With HSE06, we obtain for Ga replacing Zn in Zr<sub>3</sub>Pd<sub>3</sub>Zn<sub>2</sub>Al (Cm) (1 in 12) a substitution energy E<sub>sub</sub> of -0.76 eV.
With HSE06, we obtain for Hf replacing Yb (20-fold site) in YbCuAl<sub>2</sub> (C2/m) (1 in 9) a density of states N(E) averaged over approximately E<sub>F</sub> ± 0.4 eV of 0.376 states/eV per atom.
Calculations on the CaCo<sub>2</sub>Sn<sub>2</sub> (101) surface (I4/mmm) (7.8 Å film) with r²SCAN yield a mean NN distance of 2.502 Å, a slab thickness between the outermost nuclei of 7.210 Å and a shortest interatomic contact of 2.388 Å.
With HSE06, we obtain for a neutral Ta vacancy (12-fold site) in Ta5Sb4 (I4/m) (27-atom cell) a density of states N(E) averaged over approximately E<sub>F</sub> ± 0.4 eV of 0.382 states/eV per atom.
With r²SCAN, we obtain for the Cu<sub>5</sub>Al<sub>4</sub> (110) surface (I4/mmm) (22.2 Å film) a mean NN distance of 2.534 Å, a slab thickness between the outermost nuclei of 20.32 Å and a shortest interatomic contact of 2.502 Å.
With vdW-DF2, we obtain for the Bi<sub>2</sub>O<sub>2</sub>Se (100) surface (C2/c) (4.1 Å film) an IP of 4.67 eV. Experimentally, Bi2O2Se (I4/mmm) has an ionisation energy of 5.1 eV (n-type, valence band level).
With HSE06, we obtain for the BaSrCdAs<sub>2</sub> (100) surface (Cmc2<sub>1</sub>) (6.7 Å film) an electron affinity (EA) of 2.98 eV.
Calculations on MgCeSn<sub>2</sub> (I-42m) with MACE-MPA-0 (machine-learned potential) yield a lowest zone-centre optic mode frequency (negative when imaginary) of 45.54 1/cm.
With mBEEF, we obtain for Si substituting for Ga in NbCr4Ga (F-43m) (1 in 4) a density of states N(E) averaged over approximately E<sub>F</sub> ± 0.4 eV of 0.552 states/eV per atom.
Calculations on the (110) surface of Ca5Pd4Ag (P4/mmm) (9.9 Å film) with LDA yield a WF of 3.21 eV.
With r²SCAN, we obtain for the ordered Ba<sub>0.5</sub>Sr<sub>0.5</sub>PtGa (11-20) surface (P-3m1) (4.4 Å film) a WF of 2.74 eV.
With r2SCAN+SOC, we obtain for MnCo<sub>3</sub> (R-3m) a density of states N(E) averaged over approximately E<sub>F</sub> ± 0.4 eV of 1.095 states/eV per atom and a largest single-atom μ<sub>orb</sub> (magnitude) of 0.073 μ_B.
Calculations on Ti replacing Mo (next to 8 Mo and 4 Ru) in Mo<sub>5</sub>Ru<sub>8</sub>Co (Cm) (1 in 15) with r²SCAN yield a unit cell dimension a of 22.70 Å, a b-axis length of 2.722 Å, a cell parameter along the c axis of 6.383 Å, a mean distance between the dopant and its 12 nearest neighbours of 2.781 Å and an atomic volume change ΔΩ/Ω<sub>0</sub> of 0.087 %.
With HISS, we obtain for the Ti<sub>6</sub>RhCu (100) surface (I4/mmm) (8.5 Å film) a WF of 4.07 eV.
Calculations on Zn replacing Cd in CdInSbSe (R3m) (1 in 7) with r²SCAN yield a unit cell dimension a of 4.496 Å, a cell parameter along the c axis of 21.73 Å, a mean distance between the dopant and its 4 nearest neighbours of 2.586 Å and an atomic volume change ΔΩ/Ω<sub>0</sub> of -1.419 %.
Calculations on Ba replacing Rb in RbLiTe (P4/nmm) (1 in 16) with PBEsol yield a substitution energy E<sub>sub</sub> of 0.44 eV.
With TM, we obtain for Cs<sub>2</sub>SnCl<sub>2</sub>I<sub>2</sub> (I4/mmm) a CBM effective mass of 0.29 m₀.
Calculations on the (11-20) surface of TiPdGe (P-6m2) (8.5 Å film) with PBEsol yield a density of states N(E) averaged over approximately E<sub>F</sub> ± 0.2 eV of 0.843 states/eV per atom.
With BLYP, we obtain for the TaRh<sub>2</sub>Zn (100) surface (I4/mmm) (8.1 Å film) a WF of 4.30 eV.
Calculations on the Sr<sub>2</sub>AsCl (11-20) surface (R-3m) (6.7 Å film) with PBEsol yield an IP of 3.37 eV.
With r²SCAN, we obtain for Be substituting for Ge in Hf2Ge (I4/mcm) (12.5% Be) a unit cell dimension a of 6.598 Å, a cell parameter along the c axis of 5.245 Å, a mean distance between the dopant and its 10 nearest neighbours of 2.732 Å and an atomic volume change ΔΩ/Ω<sub>0</sub> of -0.869 %.
Calculations on the La<sub>6</sub>GeTe<sub>5</sub> (010) surface (C2/m) (20.2 Å film) with vdW-DF yield a density of states N(E) averaged over approximately E<sub>F</sub> ± 0.2 eV of 0.597 states/eV per atom.
With r2SCANh, we obtain for ordered AlP<sub>0.25</sub>As<sub>0.5</sub>Sb<sub>0.25</sub> (Amm2) a theoretical largest E<sub>g</sub> near the Fermi energy of 1.484 eV and a theoretical ε(lowest unoccupied) − ε(highest occupied) of 1.484 eV.
Calculations on TaNb<sub>6</sub> (I4/mmm) with HSE06 yield a density of states N(E) averaged over approximately E<sub>F</sub> ± 0.4 eV of 1.187 states/eV per atom.
Calculations on a neutral Sn vacancy (site 1 of 3) in CdSnO2 (P1) (24-atom cell, from the pure elements) with LDA (remark: doubtful: it includes the strain energy of another functional's geometry) yield a formation enthalpy of 5.77 eV.
With r²SCAN, we obtain for a neutral O vacancy (site 1 of 2) in K4RhO5 (I4) (30-atom cell) a theoretical largest E<sub>g</sub> near the Fermi energy of 0.480 eV and a theoretical ε(lowest unoccupied) − ε(highest occupied) of 0.480 eV.
With PBEsol, we obtain for the (010) surface of KNa2P (Pmmn) (12.8 Å film) a specific surface energy of 0.32 J/m^2.
Calculations on neutral interstitial N in Zn<sub>2</sub>Ga (I4/mmm) (27-atom cell, Ga-rich) with SevenNet-0 (machine-learned potential) yield a formation enthalpy of 1.45 eV.
Calculations on LiAgF<sub>2</sub> (P4/mmm) with optB88-vdW yield a volume per atom of 13.5 Å^3/atom.
Calculations on Sr replacing K in ordered K<sub>0.5</sub>Na<sub>0.5</sub>NbO<sub>3</sub> (Pm) (1 in 4) with HSE06 (remark: doubtful: it includes the strain energy of another functional's geometry) yield a substitution energy E<sub>sub</sub> of -1.93 eV.
With PBEsol+DMFT, we obtain for the (001) surface of BaNiSb (P213) (6.8 Å film) a largest screened d-shell local moment in the paramagnetic phase of 0.133 μ_B and a largest instantaneous d-shell magnetic moment of 0.938 μ_B.
With HSE06, we obtain for the CuInTe<sub>2</sub> (100) surface (Pmn2<sub>1</sub>) (4.4 Å film) an IP of 5.26 eV.